{"compound": "4H-SiC", "space_group": "P63mc", "system": "interstitial W, 4H polytype, charge +3, spin 1/2, about Cs symmetry, nucleus: Si with 4 C at 1.83 to 1.99 Å and 1 W at 2.50 Å, 2.5 Å from the atom with the most spin, mean of 2 alike", "method": "PBEsol on HSE06 geometries", "remark": "the isotropic part lacks core polarization", "isotropic ²⁹Si hyperfine coupling a [MHz]": 5.17, "axial ²⁹Si hyperfine coupling b (A∥ = a + 2b) [MHz]": -1.13}
{"compound": "elemental gallium", "space_group": "Cmcm, no. 63", "system": "r2SCAN-optimized geometry with lattice parameters a < c < b", "method": "hybrid DFT (HSE06)", "remark": "the lattice has imaginary phonons at 295 K in one or more functionals", "ballistic conductance per area (across the (111) plane) [×10¹⁵ S/m²]": 1.09}
{"compound": "gas-phase dissociative electron attachment e⁻ + SiMeI2 → SiMeI + I⁻", "method": "ωB97M-V//ωB97X-D3(BJ)", "remark": "not checked against measurements", "thermochemical threshold energy at 0 K [eV]": -1.17}
{"compound": "freestanding ZrO2 membrane with (111) faces and 3 cation layers, derived from the polar oIII polymorph (Pca2_1)", "system": "P ∥ c, 4 × (O → 2 F) per face, 46 Å² cell", "method": "one-shot HSE06 on r²SCAN+rVV10 orbitals and geometries", "remark": "not checked against measurements", "energy of the crystal that it was cut from relative to the bulk monoclinic (P21/c) phase [meV per cation]": 62.4}
{"compound": "the gas-phase dissociation [AlBr3]2 → AlBr3 + AlBr3", "method": "B2GP-PLYP-D3(BJ)//ωB97X-D3(BJ)", "remark": "not checked against measurements", "bond dissociation energy at 0 K [eV]": 1.31}
{"compound": "single Ti atom on a suspended 1T-PtSe2 monolayer containing a single Pt vacancy", "method": "rev-vdW-DF2 on r²SCAN+rVV10 geometries", "remark": "the same calculation in r2SCAN+rVV10 missed its lab check; may not be converged; the atom pulls one of the sheet's from its place", "energy relative to the free atom (at the transition state for passing through) [eV]": -5.52}
{"compound": "the reaction Ti(N(CH3)2)(NH2)(Cp)* → Ti(N(CH3)2)(Cp)* + NH2* on N/Ti-terminated TiN(100)", "method": "r²SCAN+rVV10//rev-vdW-DF2", "remark": "the same calculation in rev-vdW-DF2 missed its lab check", "activation barrier from the adsorbed reactant [eV]": 1.28}
{"compound": "amorphous mixed oxide of indium, gallium and zinc in the atomic proportions 1:1:4", "system": "O atom (bonded to 1 In and 3 Zn at 1.97 to 2.15 Å), quenched sample no. 2, free of defects", "method": "r²SCAN with semicore states", "remark": "such values missed their lab check; a learned potential made the glass", "quadrupole coupling C_Q of ¹⁷O [MHz]": 2.22}
{"compound": "Ga_Si in CoSi(100) (Co/Si-terminated, site depth 0.6 Å)", "method": "rev-vdW-DF2", "height of Ga above the clean surface's top atoms [Å]": -0.41, "displacement of Ga from the lattice site [Å]": 0.25, "distance from Ga to the nearest Co [Å]": 2.32, "distance from Ga to the nearest Si [Å]": 2.66, "Bader charge of Ga [e]": 0.35, "largest displacement of a host atom [Å]": 0.14}
{"compound": "substitutional N at the O site in a-InGaZnO with In:Ga:Zn = 5:1:6", "system": "charge +1, as N bonded to an O, with O bonded to Zn at 2.03 Å, In at 2.23 Å, and N bonded to Zn at 1.98 Å, In at 2.16 Å, In at 2.21 Å", "method": "DFT (r2SCAN)", "remark": "a learned potential made the glass", "O-N bond length [Å]": 1.510, "highest harmonic wavenumber of the defect's atoms, with the host held [cm-1]": 783, "Bader charge of that O [e]": -0.88, "Bader charge of that N [e]": -0.85}
{"compound": "trigonal yttrium oxide fluoride", "system": "boron substitutional on fluorine (B_{F}), μ_i = μ_i(pure element) for every species", "method": "hybrid DFT (HSE06)", "remark": "not checked against measurements", "formation energy with Fermi level at valence band top (charge -2) [eV]": 21.03, "formation energy with Fermi level at valence band top (charge -3) [eV]": 26.92, "formation energy with Fermi level at valence band top (charge -4) [eV]": 33.33}
{"compound": "transition state for H diffusion into Ni/Si-terminated NiSi(010)", "system": "axes b < a < c, 1.7 H atoms/nm², between its most stable site up to 2.15 Å deep and that 2.15 to 4.3 Å deep", "method": "rev-vdW-DF2", "largest displacement of a host atom [Å]": 0.28, "strain energy of the host lattice [eV]": 0.31}
{"compound": "α-quartz SiO2(0001) with 9.7 geminal silanols per nm²", "system": "surface O atom (bonded to H and Si, and to Ta of the adsorbate; donating an H bond to O; 0.2 Å above the adsorbate-free surface's top heavy atom) beside intact adsorbed TaCl5, coverage 0.70 per nm²", "method": "r²SCAN+rVV10", "bond length O-H [Å]": 0.99, "bond length O-Si [Å]": 1.68, "bond length O-Ta (to the adsorbate) [Å]": 2.28, "hydrogen-bond length from H to its acceptor (donated to O) [Å]": 1.84}
{"compound": "hydroxylated anatase TiO2 (001) facet with 4.7 singly coordinated OH groups per nm²", "system": "surface Ti atom (bonded to 6 O; 1.5 Å below the adsorbate-free surface's top heavy atom) beside the adsorbed product of the step O-H* + TiCl4 → O-TiCl3* + HCl, adsorbed at a surface density of 0.78 × 10¹⁴ per cm²", "method": "PBEsol ΔSCF on r²SCAN+rVV10 geometries", "remark": "its lab check passed, but had no case like this; the real surface's full reconstruction is left out; the product may have lower forms; less sure, as electrons probably drifted into a level that the hole pulls down; less sure for a transition metal in a compound", "core-level Ti 2p3/2 binding-energy shift (relative to the substrate's own line) [eV]": -0.04}
{"compound": "gaseous Zr(OEt)3", "system": "name: triethoxozirconium", "method": "ωB97M-V//ωB97X-D3(BJ)", "remark": "not checked against measurements", "vertical ionization energy [eV]": 5.96, "adiabatic ionization energy [eV]": 5.74, "vertical electron affinity [eV]": 0.18, "adiabatic electron affinity [eV]": 0.26, "anion vertical detachment energy [eV]": 0.27}
{"compound": "amorphous mixed oxide of indium, gallium and zinc in the atomic proportions 3:1:2", "system": "Ga atom (bonded to 4 O; 2.97 Å from the defect) at interstitial H (charge +1; as a hydroxyl; nearest metals Zn at 2.4 Å, In at 2.5 Å, In at 2.7 Å, Ga at 3.0 Å and In at 3.0 Å)", "method": "LAK on r²SCAN geometries", "remark": "such values missed their lab check; a learned potential made the glass", "quadrupole coupling C_Q of ⁷¹Ga [MHz]": -8.6}
{"compound": "asymmetric 61.9° grain boundary (1 -5 5)/(-7 -1 1) (Σ17) in L12 Al3Lu", "method": "DFT (r2SCAN)", "remark": "may depend on the cell's size", "radius of the largest interstitial hole, to the nearest nucleus [Å]": 2.42}
{"compound": "gas-phase dissociative ionization e⁻ + ZrCl2(NMe2)2 → ZrCl2(NMe2)⁺ + NMe2 + 2 e⁻", "method": "B2GP-PLYP-D3(BJ)//ωB97X-D3(BJ)", "remark": "not checked against measurements", "thermochemical threshold energy at 0 K [eV]": 10.67}
{"compound": "ReAl6", "space_group": "Cmcm, no. 63", "system": "migration of a lattice Al atom into a neighboring V_Al site, diffusion step of 2.66 Å between crystallographically equivalent Al sites, Wyckoff position 8e, displacement 0.35, 0, 0 in lattice coordinates", "method": "PBEsol + a wind-force scattering model", "remark": "the same calculation in r2SCAN missed its lab check; its sign is often wrong in transition metals", "electron-wind coefficient K, the wind's effective charge times the resistivity (negative if pushed along the electron flow) (current along the jump) [μΩ cm]": 53}
{"compound": "Ni substituting for Si at the metastable form of the coincidence interface of Si-terminated NiSi2(111) with N-terminated TiN(111)", "system": "ground-state site, one antisite per 0.88 nm² of interface, 7:12 surface-cell match, rotation angle 10.9°, TiN under -2.8% and -2.8% in-plane strain", "method": "DFT (r2SCAN)", "remark": "an idealized interface, with no sites tried inside the TiN; the clean interface may be only metastable", "shortest Ni-Si distance from the antisite atom [Å]": 2.28, "shortest Ni-Ni distance from the antisite atom [Å]": 2.34, "shortest Ni-N distance from the antisite atom [Å]": 3.09, "Bader charge of the Ni antisite atom [e]": -0.32, "Voronoi volume of the Ni antisite atom [Å³]": 12.7}
{"compound": "Si0.5Ge0.5(100)-(2×1), with one H on each dimer atom", "system": "surface Si atom (bonded to H, Si and Ge, and to O of the adsorbate; level with the adsorbate-free surface's top heavy atom) beside reacted Hf(OMe)4 (inserted into a surface Ge-Si bond), coverage 0.82 per nm²", "method": "r²SCAN+rVV10", "remark": "one random arrangement of the alloy; other products may be lower", "bond length Si-H [Å]": 1.49, "bond length Si-Si [Å]": 2.35, "bond length Si-Ge [Å]": 2.39, "bond length Si-O (to the adsorbate) [Å]": 1.72}
{"compound": "amorphous mixed oxide of indium, gallium and zinc in the atomic proportions 1:1:2", "system": "Zn atom (bonded to 3 O; to 4 O without the defect; 2.43 Å from the defect) at an O vacancy (charge 0; the missing O was bonded to 1 In and 3 Zn; nearest metals In at 1.6 Å, Zn at 1.8 Å, Zn at 2.3 Å, Zn at 2.4 Å and Ga at 3.6 Å)", "method": "HSE06 on r²SCAN geometries", "remark": "such values missed their lab check; a learned potential made the glass", "quadrupole coupling C_Q of ⁶⁷Zn [MHz]": 46.8}
{"compound": "solid Ge3NH9 (SMILES [GeH3][N]([GeH3])[GeH3])", "system": "molecular crystal, space group P-1, 2 formula units per primitive cell, hypothetical packing copied from the Si analogue", "method": "rev-vdW-DF2", "remark": "this method missed its lab check on differences between like compounds; melting and decomposition are ignored; this functional's sublimation energies depend on the pseudopotentials", "log10 of the vapor pressure in Pa (-125 °C)": -2.3, "log10 of the vapor pressure in Pa (-75 °C)": 2.1, "log10 of the vapor pressure in Pa (-25 °C)": 4.6, "log10 of the vapor pressure in Pa (25 °C)": 6.3, "sublimation temperature at a vapor pressure of 1 Torr [K]": 199}
{"compound": "reaction 1/2 [RhCl(PF3)2]2(g) + 1/6 (CH3)2NNH2(g) → Rh(s) + 2 PF3(g) + 1/3 HCN(g) + HCl(g)", "method": "CCSD(T) with measured sublimation enthalpies", "reaction enthalpy at 298 K [eV]": 1.24}